Within r2SCAN + T-matrix and Boltzmann transport, Pt incorporated on the Ga sublattice (PtGa) in wurtzite gallium nitride (charge -1, 2 unpaired electrons, no free-carrier scattering, 1e20 defects/cm³, 300 K, relaxation-time approximation) (remark: this method missed its lab check on dopants that give free carriers; the defect's scattering is probably a little low; leaves out scattering by the defect's spin or reorientation) is found to have a phonon frequency at 50% thermal conductivity accumulation of 4.4 THz and a mean free path below which phonons carry 50% of the heat of 94 nm.
W incorporated on the In sublattice (WIn) in cubic indium arsenide (space group F-43m, No. 216) (charge +1, 2 unpaired electrons, no free-carrier scattering, 1e20 defects/cm³, 300 K, relaxation-time approximation) was studied in r2SCAN + T-matrix and Boltzmann transport (remark: this method missed its lab check on dopants that give free carriers; the defect's scattering is probably a little low; leaves out scattering by the defect's spin or reorientation; the host's gap nearly or wholly closes in this functional), where its phonon frequency at 50% thermal conductivity accumulation equals 0.99 THz and its mean free path below which phonons carry 50% of the heat equals 370 nm.